DFT results

The (116) surface plane of In2LiPTe2 in I-4m2 was studied in r2SCAN+rVV10, where its specific surface energy equals 0.53 J m-2.
The (10-12) surface plane of RuTc3Sc2 in P6_3/mmc was studied in r2SCAN, where its specific surface energy equals 2.38 J m-2.